{"formula": "bare RuAl(110)", "case": "N atom (bonded to 2 C and Hf) of intact adsorbed HfCp(NMe2)3, coverage 1.00 per nm²", "xc": "r2SCAN ΔSCF on r2SCAN+rVV10 geometries", "remark": "not checked against measurements; partly dissociated, with a bond stretched by over 18%; at best metastable, as a reacted form is lower; the hole is probably overscreened in this small cell; a charge-transfer final state, so the main line may lie higher", "core-level N 1s binding-energy shift (relative to N bonded to 2 C and Hf in gaseous HfCp(NMe2)3, a mean over 3 such atoms, after adding the adsorbate-free surface's work function) [eV]": -0.28, "final-state (screening) part of the N 1s shift (relative to N bonded to 2 C and Hf in gaseous HfCp(NMe2)3, a mean over 3 such atoms, after adding the adsorbate-free surface's work function) [eV]": -1.49}
{"formula": "amorphous In-Zn oxide (In:Zn = 1:2)", "case": "O atom (of a hydroxyl; neighbours Zn at 1.99 Å (which has 4 O), Zn at 2.13 Å (4 O), In at 2.29 Å (6 O); H at 0.989 Å; 0.99 Å from the defect) at interstitial H (charge +1; as a hydroxyl; nearest metals Zn at 2.5 Å, Zn at 2.5 Å, In at 2.7 Å, In at 2.9 Å and Zn at 3.1 Å)", "xc": "LAK with a full core hole on r2SCAN geometries", "remark": "such values missed their lab check; a learned potential made the glass; includes a lasting rearrangement of the glass", "shift in the O K-edge absorption threshold with respect to the same atom without the defect [eV]": 1.89, "defect-induced shift of the same atom's O K-edge absorption centroid [eV]": 1.29}
{"formula": "initially bare amorphous HfO₂, then with 10.0 HF per nm² added", "case": "recoil ejection of HF from the surface, T = 0 K, supercell area 1.19 nm², one trajectory following a 1.57 eV outward normal recoil of the whole HF species, with its F atom 1.84 Å deeper than the topmost atom and 1 F–Hf bond to the surface", "xc": "r2SCAN molecular dynamics", "remark": "may be off, as the trajectory didn't conserve energy well; a learned potential made the glass", "Ek of HF normal to the surface (t = 13.3 fs) [eV]": 1.35, "Ek of HF normal to the surface (t = 28.3 fs) [eV]": 1.07, "Ek of HF normal to the surface (t = 44.8 fs) [eV]": 0.77, "Ek of HF normal to the surface (t = 65.8 fs) [eV]": 0.47, "Ek of HF normal to the surface (t = 92.8 fs) [eV]": 0.28, "Ek of HF normal to the surface (t = 125.8 fs) [eV]": 0.19}
{"formula": "TiO₂ (anatase, 16 f.u.) with Ti partially replaced by 2 La and 1 W", "case": "most stable configuration found, cell and ions fully relaxed, P1 symmetry, ideal anatase axes (a ≤ b), single-domain response at fixed strain, T = 0 K", "xc": "LDA", "remark": "the same calculation in r2SCAN+rVV10 missed its lab check; the cell is polar, so this may be a frozen ferroelectric's response", "⟨εs⟩": 39.5, "static dielectric constant along a": 42.6, "static κ along the b axis": 51.5, "static permittivity parallel to the c axis": 24.4}
{"formula": "lone Na ad-atom on Cu(110)", "xc": "r2SCAN+rVV10", "energy change when the adatom swaps with a surface atom [eV]": 0.704}
{"formula": "single manganese adatom at an A-type step, with its square microfacet, on Rh(111)", "xc": "PBEsol", "remark": "the same calculation in r2SCAN+rVV10 missed its lab check on barriers", "upper-terrace diffusion barrier (hopping) [eV]": 0.139, "hop barrier for an adatom attached at the step's foot, moving along the step [eV]": 0.480, "step-down diffusion barrier via the hopping mechanism, relative to the upper-edge site [eV]": 0.498, "Ehrlich-Schwoebel (ES) barrier, hopping mechanism, as descent saddle minus terrace saddle [eV]": 0.514, "activation energy for step descent via the exchange mechanism, starting at the upper edge [eV]": 0.614, "ES barrier for descent by exchange, E_saddle(step) − E_saddle(terrace) [eV]": 0.630}
{"formula": "Al₃Sc", "sg": "Pm3̄m", "case": "Ag randomly substituted for Al, concentration 4% on the aluminum sublattice, 2.9 per 100 sites overall", "xc": "r2SCAN on PBEsol geometries", "Fermi-level DOS per atom [states/(eV atom)]": 0.30}
{"formula": "normal As–As bond plus one extra H atom near the interface of Al₂O₃ with As-terminated GaAs(001)", "case": "1.0 Å deep in GaAs, interface 1, top As-terminated GaAs(001)/Al₂O₃ interface", "xc": "r2SCAN", "remark": "one site in one model; a metastable level in HSE06; the same calculation in HSE06 missed its lab check", "energy of the 0/-1 transition level relative to the valence-band edge of GaAs [eV]": 0.04}
{"formula": "amorphous phase of As₂Se₃", "case": "one NH3 molecule, static geometry at the minimum-energy site of one simulation cell, centre 2.76 Å from the closest atom of the guest-free glass, closest contact N···As = 2.42 Å", "xc": "r2SCAN+rVV10", "remark": "a learned potential made the glass", "net Bader charge on the molecule [e]": 0.11, "maximum intramolecular bond length d_max [Å]": 1.023, "max. glass-atom displacement [Å]": 0.78, "strain energy E_strain of the host glass [eV]": 0.20}
{"formula": "the second intermediate in the aqueous cleavage of the Si-Sb bond of Si(OH)3-SbH2 (a cluster model of antimony-doped silicon) by HF2⁻", "case": "3 further explicit waters, etchant at 1 mol/L, associative path; at this point: with the bond broken and a new group on the center", "xc": "B3LYP-D4/C-PCM", "distance between the central Si and the leaving Sb [Å]": 4.643, "Si–F distance to the incoming group [Å]": 1.610, "∠(new ligand–central atom–leaving group) [°]": 103}
{"formula": "the reaction SiCl3N(C(CH3)(NCH(CH3)2))(CH(CH3)2)* → iPr-amd* + SiCl3* on Ni/Si-terminated NiSi(010) (axes b < a < c)", "case": "iPr-amd: N,N'-diisopropylacetamidinate", "xc": "optB88-vdW//rev-vdW-DF2", "remark": "not checked against measurements; a lower, chelated state may have been missed", "reaction energy E_rxn, non-interacting separate adsorbates [eV]": -1.42}
{"formula": "the reaction CH3OH* → CH2OH* + H* on Ru(0001) precovered with 1.9 chd per nm²", "case": "1.59 nm² cell, chd: 1,3-cyclohexadiene", "xc": "RPBE//rev-vdW-DF2", "remark": "the clean surface's cell may differ in width", "change in transition-state energy from the clean surface, with both energies relative to the gas [eV]": 0.36}
{"formula": "hydroxylated alpha-phase Al₂O₃ (0001) with 15.3 × 10¹⁴ bridging OH groups per cm²", "case": "N atom (in a molecule with no bond to the surface; bonded to 2 C) of intact adsorbed 1,2,4-triazole, surface coverage 0.73 nm⁻²", "xc": "r2SCAN ΔSCF on r2SCAN+rVV10 geometries", "remark": "not checked against measurements", "core-level N 1s binding-energy shift (relative to N bonded to 2 C in gaseous triazole) [eV]": -1.37, "initial-state part of the N 1s shift (relative to N bonded to 2 C in gaseous triazole) [eV]": -0.50, "final-state (screening) part of the N 1s shift (relative to N bonded to 2 C in gaseous triazole) [eV]": -0.87}
{"formula": "Si-I", "case": "Ga–Ga defect pair (GaSi–GaSi), M_tot = 1 μ_B at q = -1, M_tot = 0 μ_B at q = -2", "xc": "r2SCAN + one-dimensional multiphonon theory with HSE06 coupling", "remark": "the pair isn't bound at some charges; from an extrapolated curve; other routes probably dominate; such values missed their lab check badly, and real capture can be far faster", "direct multiphonon-emission cross section for valence-band hole capture at 300 K, q = -2 [cm²]": 8.8e-19}
{"formula": "α-cristobalite SiO₂(101) slab with single (Q3) silanols at a coverage of 4.9 nm⁻²", "case": "O atom (in a molecule with no bond to the surface; bonded to H and C; accepting an H bond from O, donating an H bond to O; one of 2 alike) of intact adsorbed ethylene glycol, surface coverage 0.61 nm⁻²", "xc": "r2SCAN+rVV10", "internuclear distance of the oxygen-hydrogen bond [Å]": 0.97, "internuclear distance of the oxygen-carbon bond [Å]": 1.43, "d(H···A) of the H-bond accepted from O [Å]": 1.62, "H-to-acceptor separation in the H bond donated to oxygen [Å]": 1.98, "perpendicular height above the outermost heavy atom of the adsorbate-free substrate [Å]": 1.5}
{"formula": "zinc-blende SiGe", "case": "Ga–H defect pair (Ga(Si)–Hᵢ), spin-1/2 center in the ordered alloy, -1 charge state, symmetry close to Cs", "xc": "r2SCAN on HSE06 geometries", "remark": "this charge is never the stable one; probably depends on the cell's size", "total gallium spin population [electrons]": 0.00, "total germanium spin population [electrons]": 0.35, "total hydrogen spin population [electrons]": 0.05, "total silicon spin population [electrons]": 0.60}
{"formula": "NiCp2 adsorbed on bare monoclinic ZrO2(-111)", "case": "coverage 0.75 per nm², intact", "xc": "r2SCAN+rVV10", "d_min(C_ads-Zr_surf) [Å]": 2.99, "largest Δr(Ni–C) upon adsorption [Å]": -0.018}
{"formula": "Al₇BN₈", "sg": "Cm", "case": "Ta dopant on an Al site (TaAl), ordered alloy, Wyckoff position 4b, coordinated by 4 N at an average distance of 1.90 Å", "xc": "HSE06", "remark": "the carriers may be the host's own; a charge may not be stable", "minimum stable charge state [e]": -2}
{"formula": "AlF₃", "case": "aluminum recoil atom, α-AlF₃, 6 F neighbours, 176-atom supercell at 0 K, PKA direction [-0.28 1 -0.72 -0.28], 24° from the closest bond direction, impact parameter 0.8 Å with the F atom 1.6 Å ahead, single trajectory at E_PKA = 74 eV", "xc": "r2SCAN molecular dynamics", "number of Al lattice sites left unoccupied": 1, "number of F lattice sites left unoccupied": 1, "number of surviving interstitials, off-site atoms and antisites": 6, "number of atoms relocated to another lattice site of their own species": 3, "final PKA displacement [Å]": 3.6}
{"formula": "BN", "sg": "F-43m", "case": "Gd on B's site, with the pure elements as reservoirs", "xc": "HSE06", "remark": "the guest's 4f shell is frozen; not checked against measurements", "energy of formation for net charge +1 with the electron chemical potential at the VBM [eV]": 10.55}
{"formula": "wurtzite-phase Al₀.₆₇Sc₀.₃₃N(0001) layer between two platinum (111) contacts held at the same potential", "case": "8 cation planes thick, ordered alloy with zigzag chains of the rarer cation, fcc Pt strained to fit the film, abrupt single-domain model, polarized from bottom to top, with one added N atom in the layer of cation plane 4 from the bottom, one per 55 Å², neutral cell", "xc": "spin-polarized r2SCAN+rVV10 on geometries relaxed without spin", "remark": "not checked against measurements", "E_f of the added N vs. N₂ at 0 K (uncorrected) [eV]": 3.09}
{"formula": "B-Nb2O5", "sg": "C2/c", "case": "B on Nb's site, in the growth that favours it most, with chemical potentials relative to the elements of -5.01 eV for B and -7.36 eV for Nb", "xc": "r2SCAN with HSE06 band edges", "remark": "not checked against measurements", "energy of formation for net charge +3 with the electron chemical potential at the VBM [eV]": -0.67, "energy of formation for net charge +2 with the electron chemical potential at the VBM [eV]": 0.34, "energy of formation for net charge +1 with the electron chemical potential at the VBM [eV]": 2.07, "energy of formation for net charge 0 with the electron chemical potential at the VBM [eV]": 4.13, "energy of formation for net charge -2 with the electron chemical potential at the VBM [eV]": 7.16, "formation energy ΔEf with the Fermi level at the center of the bandgap [eV]": 3.10}
{"formula": "heavily sulfur-doped AlAs (F-43m, 1.4×10²¹ dopant atoms/cm³ on 6.25% of the arsenic sites)", "case": "periodic dopants in the neutral charge state, lattice vectors of the r2SCAN-relaxed undoped host, spin-orbit effects omitted", "xc": "TASK on r2SCAN geometries", "remark": "the same calculation in HSE06 missed its lab check", "Fermi energy EF above the valence-band maximum (VBM) [eV]": 2.954, "electron optical mass [m_0]": 0.409, "unscreened Drude plasma energy [eV]": 2.14}
{"formula": "single aluminum adatom at an A-type step, with its square microfacet, on Pd(111)", "xc": "transition-state theory on PBEsol", "remark": "the same calculation in r2SCAN+rVV10 missed its lab check on barriers; the adatom is metastable, as it's lower once it enters or rearranges the surface", "per-path rate constant for interlayer hopping down the step at 25 °C [s⁻¹]": 140, "per-path rate constant for interlayer hopping down the step at 100 °C [s⁻¹]": 18000, "per-path rate constant for interlayer hopping down the step at 250 °C [s⁻¹]": 4.8e+06, "per-path rate constant for interlayer hopping down the step at 400 °C [s⁻¹]": 1e+08}
{"formula": "an extra Mo atom in amorphous Hf2Si2O5N2", "case": "Fermi level at mid-gap", "xc": "r2SCAN+rVV10 on r2SCAN geometries", "remark": "not checked against measurements; a learned potential made the glass", "preferred charge state [e]": 2}
{"formula": "Cl:CdS in the wurtzite (P6₃mc) structure at [Cl] = 2.8×10²⁰ cm⁻³, i.e. 1.39% of the S sites", "case": "neutral dopant repeated periodically, cell clamped at the dopant-free r2SCAN+rVV10 lattice, SO coupling ignored", "xc": "LAK on r2SCAN geometries", "remark": "not checked against measurements", "n/ND": 1}
{"formula": "wurtzite GaN", "case": "O–Sn defect pair (ON–SnGa), Cs geometry, charge q = 0", "xc": "PBEsol at r2SCAN's lattice", "interatomic distance d_O–Ga from the defect O, averaged over 3 adjacent Ga atoms [Å]": 1.907}
{"formula": "reaction Al(CH3CH(CH2)CH3)2(acac)* → Al(CH3CH(CH2)CH3)2* + acac* on Al/Cu-terminated η2-CuAl(001) (axes b < c < a)", "case": "acac: acetylacetonate", "xc": "optB88-vdW//rev-vdW-DF2", "remark": "this method puts whole depositions too far uphill", "reaction energy E_rxn, non-interacting separate adsorbates [eV]": 0.99}
{"formula": "zinc-blende InP", "sg": "F4̄3m", "case": "Mg–H defect pair (Mg(In)–Hᵢ), charge 0, C3v symmetry, local vibrational mode: the 7th highest of 8, in a phonon gap", "xc": "r2SCAN", "remark": "its lab check passed, but had no case like this; the cell may be too small", "harmonic wavenumber shift Δν̃ of the ²⁶Mg-labelled defect relative to the ²⁴Mg defect [cm⁻¹]": -1.2}
{"formula": "hexagonal wurtzite Al₀.₈₆Sc₀.₁₄N(0001) slab between the N-terminated (111) surfaces of two TaN electrodes shorted together", "case": "monodomain layer 8 cation planes thick, lower-fraction cation ordered into zigzag chains, abrupt junctions, B1-phase TaN strained to be commensurate with the layer, plane index rising toward the interface P points to", "xc": "r2SCAN+rVV10", "remark": "not checked against measurements; an electrode reconstructed", "out-of-plane polar shift between the cation and anion sublattices at cation layer 1 [Å]": 0.55, "out-of-plane polar shift between the cation and anion sublattices at cation layer 2 [Å]": 0.55, "out-of-plane polar shift between the cation and anion sublattices at cation layer 3 [Å]": 0.56, "out-of-plane polar shift between the cation and anion sublattices at cation layer 4 [Å]": 0.55, "out-of-plane polar shift between the cation and anion sublattices at cation layer 5 [Å]": 0.55, "out-of-plane polar shift between the cation and anion sublattices at cation layer 6 [Å]": 0.55}
{"formula": "diamond-cubic Ge", "sg": "Fd3̄m", "case": "substitutional Au dopant (AuGe), experimental lattice parameters, q = -2, S = 1/2, approximately Cs symmetry", "xc": "PBEsol on HSE06 geometries", "remark": "not a gapped ground state in this method; sensitive to the k-mesh", "total gold spin population [electrons]": 0.10, "total germanium spin population [electrons]": 0.90}
{"formula": "gaseous MoCpBr2", "case": "name: dibromo(cyclopentadienyl)molybdenum", "xc": "CCSD(T)//ωB97X-D3(BJ)", "remark": "not checked against measurements", "vertical ionisation energy (VIE) [eV]": 7.44, "IP_ad [eV]": 7.21, "EA_v [eV]": 1.72, "adiabatic electron affinity [eV]": 1.94, "anion vertical electron detachment energy (VEDE) [eV]": 2.07}